Computed values

gas-phase dissociation MeOH → OCH3 + H, parent molecule: methanol | r²SCAN-D4//ωB97X-D3(BJ) (remark: not checked against measurements) | 0 K bond dissociation energy 4.15 eV
alpha-alumina, Vac(Al)-C(Al) complex, charge -1, spin 1/2, about C1 symmetry, nucleus: Al with 6 O at 1.80 to 2.05 Å, 1.94 Å from the atom with the most spin | DD-PBE0 on HSE06 geometries (remark: the isotropic part lacks core polarization) | isotropic component of the aluminum-27 hyperfine interaction -20.2 MHz | b(²⁷Al) = (A∥ − A_iso)/2 1.12 MHz
Si0.5Ge0.5(100)-(2×1) with the dangling bond of every dimer atom saturated by one Cl, surface Ge atom (bonded to Cl, 2 Ge and Si; 2.0 Å below the surface's top heavy atom) | HSE06 ΔSCF on r²SCAN+rVV10 geometries (remark: one random arrangement of the alloy; a 3p hole stands in for the 3d one) | Ge 3d5/2 photoelectron peak position on a vacuum-referenced binding-energy scale calibrated with one experimental line 35.67 eV | ΔBE(Ge 3d5/2) vs. the substrate peak 0.56 eV
SiH2(NEt2)2 adsorbed on bare monoclinic ZrO2(-111), 0.75 intact molecules per nm² | r²SCAN+rVV10 (remark: not checked against measurements) | adsorption energy E_ads (negative = exothermic) -2.03 eV
tantalum disilicide (10-11) (P6_422), outer planes as cut: TaSi/Ta/TaSi/Si at depths of 0.0/0.6/1.2/1.7 Å | r²SCAN+rVV10//rev-vdW-DF2 (remark: not checked against measurements) | work function Φ 4.21 eV [observed: TaSi2 (P6222): work function 4.71 eV (298 K)]
a-HfO2 slab with 6.7 surface OH per nm², reaction O-H* + Hf(NO3)4 → O-Hf(NO3)3* + HNO3, slab cell with a surface area of 1.19 nm² | rev-vdW-DF2//r²SCAN+rVV10 (remark: not checked against measurements; one patch of a glass that a learned potential made) | energy of the adsorbed products relative to the separated reactants -1.31 eV | energy of the separated products relative to the separated reactants -1.08 eV | product desorption energy 0.23 eV
Mo-substitutional Si in freestanding ML 2H-MoTe2 | rev-vdW-DF2 (remark: not checked against measurements) | formation energy when neutral (from diamond-structure Si and bcc Mo) 2.85 eV
Ti-doped polar orthorhombic HfO2 (Pca2₁) with Ti on 6.25% of cation sites, Hf30Ti2O64 SQS (one configuration), (111) film strained biaxially by -3%, collective polarization reversal, o-t-o path | r²SCAN+rVV10 | transition-state volume per cation 32.68 Å3 | calculated band gap Eg (at the transition state) 3.34 eV
amorphous InGaZnO4 (cooled at 3 K/ps), O atom (bonded to 1 In, 1 Ga and 1 Zn; 2.90 Å from the defect) at an O vacancy (charge 0; the missing O was bonded to 1 In, 1 Ga and 2 Zn; nearest metals Zn at 1.4 Å, Zn at 1.7 Å, In at 2.3 Å, Ga at 2.7 Å and Ga at 3.1 Å) | r²SCAN (remark: not checked against measurements; a learned potential made the glass; includes a lasting rearrangement of the glass; with the core hole its sign may differ) | ΔEB(O 1s, initial state) with respect to the pristine-film O average -0.51 eV | initial-state ΔBE(O 1s) vs. the same atom without the defect -0.25 eV
an isolated pair of neutral V and Ru atoms, lowest electronic state found, spin-unrestricted | scalar-relativistic r²SCAN | net number of unpaired electrons at 1.2 Å 1 | net number of unpaired electrons at 1.3 Å 1 | net number of unpaired electrons at 1.4 Å 1 | net number of unpaired electrons at 1.5 Å 1 | net number of unpaired electrons at 1.6 Å 1
Se vacancy near the interface of h-BN on monolayer WSe2, 1.6 Å into the monolayer WSe2 from interface 2, at a site bonded to 3 W, Fermi level at the VBM of monolayer WSe2, against trigonal Se | HSE06+D3(BJ) (remark: one site in one model; not converged with the cell's size; not checked against measurements) | formation energy for a defect charge of 0 3.61 eV | formation energy for a defect charge of -1 4.87 eV
amorphous In-Ga-Zn oxide (In:Ga:Zn = 1:3:6), Ga atom (bonded to 4 O; 2.42 Å from the defect) at interstitial H (charge -1; as a hydroxyl; nearest metals Ga at 2.4 Å, Zn at 2.6 Å, In at 2.7 Å, In at 2.7 Å and Zn at 3.0 Å) | r²SCAN (remark: such values missed their lab check; a learned potential made the glass; metals trap two of the electrons, and in HSE06 such forms are almost never as stable as charge +1) | ⁷¹Ga quadrupole coupling C_Q (eQV_zz/h) 19.8 MHz | asymmetry ηQ of the quadrupole coupling tensor 0.40
formation of WO(SiClF2)Cl3 from WOCl4 and SiF2 via gas-phase insertion | r²SCAN-D4//ωB97X-D3(BJ) (remark: the same calculation in ωB97M-V missed its lab check on transition metals' reaction enthalpies) | ΔrH(298 K) -169.8 kJ mol⁻¹
polar dissociation of an isolated Nb(NH2)4 molecule to Nb(NH2)3⁺ and NH2⁻ by electron impact | B2GP-PLYP-D3(BJ)//ωB97X-D3(BJ) (remark: not checked against measurements) | thermochemical reaction threshold ΔE(0 K) 9.03 eV
the gas-phase dissociative electron attachment e⁻ + NbI → Nb⁻ + I | B2GP-PLYP-D3(BJ)//ωB97X-D3(BJ) (remark: not checked against measurements; includes a large, rough spin-orbit shift; an atom's spin-orbit lowering may be too small) | thermochemical reaction threshold ΔE(0 K) 2.67 eV
H-decorated O vacancy near the interface of amorphous Al2O3 on amorphous InGa3Zn2O8, distance from interface 1 into the amorphous InGa3Zn2O8: 4.9 Å | HSE (remark: one site in one model; the passivant doesn't stay bonded at the defect) | total spin magnetization in charge state +2 1 μB | shortest bond distance from the H atom, to a neighbouring O, charge state +2 0.976 angstrom | IAO atomic charge of H for the defect in charge state +2 0.37 e | maximum on-site spin moment from Hirshfeld partitioning, on In, charge state +2 0.39 μB
gaseous TaCl3 | PBE0-D3(BJ) (remark: a ground state's spin is unsure) | energy of the triplet relative to the broken-symmetry singlet -4.2 kJ/mol
reaction Rh(C2H4)(acac)* → Rh(acac)* + C2H4* on Rh(211), acac: acetylacetonate | r²SCAN+rVV10//rev-vdW-DF2 (remark: the same calculation in rev-vdW-DF2 missed its lab check; the slab's lower magnetic state isn't used) | reaction barrier measured from the adsorbed reactant 0.37 eV
amorphous SiO2 with one OH group to six Si (modelled as Si36O75H6), reaction Si-O + NH3 → Si-NH2 + H-O of one molecule with one Si-O bond, at one 1.61 Å bond picked as typical, with the attacked Si bonded to 4 O, and the leaving O to 2 Si at an angle of 134° to the bond, with the molecule beside it, before it reacts | r²SCAN+rVV10 (remark: the glass is a bond-switching model) | interatomic distance from the attacked Si center to the leaving-group O 1.61 angstrom | d(Si–N) between the attacked atom and the N from the molecule 5.35 angstrom | N–H distance (N from the molecule, H the transferred atom) 1.02 angstrom | d(O_leaving–H_transferred) 5.25 angstrom
gas-phase protolysis MoH2Cp2 + N2H4 → MoH(NH2NH)Cp2 + H2 | ωB97X-D3(BJ) | length of the reacting Mo–H bond in the first reactant 1.67 angstrom | first-reactant Mayer bond order for the Mo–H bond that undergoes reaction 0.84 | first reactant's Hirshfeld charge on molybdenum 0.35 e | r(H-N) for the reacting bond of reactant 2 1.02 angstrom | MBO(H–N) for the reacting bond in the second reactant 0.99
magnesium oxide, Fe(i) center, q = +2, spin state 2S = 4 | PBEsol (partly with r²SCAN force constants) + T-matrix (remark: not checked against measurements; the defect's scattering is probably a little low; a weak resonance can come from the cell's size; leaves out scattering by the defect's spin or reorientation) | phonon-scattering resonance frequency f_res 1.9 THz
amorphous InGaZnO_x (In/Ga/Zn molar ratio 1/1/2), O atom (neighbours Zn at 1.88 Å (which has 4 O), Zn at 1.94 Å (4 O), Zn at 2.00 Å (4 O); 1.52 Å from the defect) at an O vacancy holding one H (charge -1; as H on metal; the missing O was bonded to 1 Ga and 2 Zn; nearest metals Zn at 1.6 Å, Zn at 1.9 Å, Ga at 2.0 Å, Zn at 2.9 Å and Ga at 3.3 Å) | r²SCAN (remark: not checked against measurements; a learned potential made the glass; it may ionize in a larger cell; metals trap two of the electrons, and in HSE06 such forms are almost never as stable as charge +1; without the cell's charged background, about 0.2 eV higher per unit of positive charge; with the core hole its sign may differ) | ΔEB(O 1s, initial state) with respect to the pristine-film O average -1.01 eV | initial-state ΔBE(O 1s) vs. the same atom without the defect -0.86 eV
Ru at the coincidence interface of Cu(111) with C-terminated 3C-SiC(-1-1-1), one solute atom per 0.72 nm², matched at 13:9 surface cells, rotated by 13.9°, SiC strained by -1.4% and -1.4% | r²SCAN (remark: this method missed its lab check; an idealized interface, with no sites tried inside the SiC; includes a transfer of charge that parted faces wouldn't have) | effect of solute on work of separation, per solute atom, Rice-Wang (positive = cohesion-enhancing, negative = embrittling), SiC-side fracture surface carrying the solute 0.33 eV | change in interfacial work of separation ΔW_sep per area, solute on the SiC side after fracture 0.07 J m⁻²
Ge occupying a single Si vacancy 2.6 Å below the MnP-type RhSi(011) surface with Si termination, c > a > b cell setting | rev-vdW-DF2 (remark: this method missed its lab check on pure metals) | E_sub (Ge replacing Si, solid Ge and Si as references) 0.68 eV | segregation energy ΔE_seg referenced to a like site 4.2 Å beneath the surface (negative values favour this site) 0.05 eV
aqueous [Pd(OH)3(H2O)3]⁺/[Pd(OH)3(H2O)]⁻ redox couple (2 e⁻, 2 H2O released on reduction) | ωB97M-V/SMD//B3LYP-D4 with no outer waters and a literature proton hydration energy (remark: this method missed its lab check; the method's mean absolute error on like measurements is 0.49 V) | standard electrode potential relative to the standard hydrogen electrode (SHE) 1.36 V
low quartz (silica), H(i)-Al(Si) complex, charge +1, spin 1/2, about C1 symmetry, nucleus: O with 1 Si at 1.61 Å and 1 Al at 1.69 Å, 2.65 Å from the atom with the most spin | r²SCAN on HSE06 geometries (remark: HSE06, which gave the structure, may spread the hole too far) | ¹⁷O quadrupolar coupling constant CQ 4.49 MHz | Voronoi atomic spin population ρ 0.226 electrons
perovskite-type BaTiO3 in which tin replaces 3 of the titanium atoms in 8 formula units, single SQS, zero stress, space group Cm, pseudocubic a ≤ b ≤ c | GGA-PBEsol (remark: not checked against measurements; the cell is polar, so this may be a frozen ferroelectric's response; includes local shifts around the defects) | ionic polarisation (point-charge model, formal valences) 14.0 μC cm⁻²
bare Cu(100), ordered monolayer of the thiol C8H18S (R-SH → RS* + ½ H2, R = octyl), 5.26 molecules per nm², 2 per cell | rev-vdW-DF2 (remark: this kind of calculation missed its lab check; without the metal adatoms that real thiolates bind) | film thickness from the topmost atom of the uncoated substrate to the topmost atom of the monolayer, ignoring hydrogen 10.7 angstrom
an isolated pair of neutral Mg and Ge atoms, lowest electronic state found, positive if the Ge end is positive | scalar-relativistic r²SCAN | dipole moment at a separation of 1.8 Å -2.09 D | dipole moment at a separation of 2 Å -2.58 D | dipole moment at a separation of 2.2 Å -2.91 D | dipole moment at a separation of 2.4 Å -3.14 D
Ir (Fm-3m), Al on Ir's site | r²SCAN | defect relaxation volume (216-site supercell) -0.7 Å3 | separation between the defect atom and its nearest Ir neighbour 2.71 angstrom | Q_Bader(Al), defect atom 2.32 e
the reaction BN* → B* + N* on Si-terminated NiSi2(111) | optB88-vdW//rev-vdW-DF2 (remark: not checked against measurements) | reaction energy with each species adsorbed separately 1.88 eV
P-doped silica glass (PSG, atomic P/Si = 1/8, Si32P4O74 supercell), one H2O molecule, lowest-energy site in one cell, centered 2.42 Å from the nearest atom of the pristine glass, shortest contact H–O 1.67 Å | r²SCAN+rVV10 (remark: not checked against measurements; the glass is a bond-switching model) | insertion energy (from the gas phase, negative when bound) -0.62 eV | zero-point vibrational energy (ZPVE) correction to the solution energy 0.10 eV